Computed values

orthorhombic SnPbSb2O4Cl2 (Amm2) by MACE-MPA-0 (machine-learned potential) → volume per atom 20 Å³/atom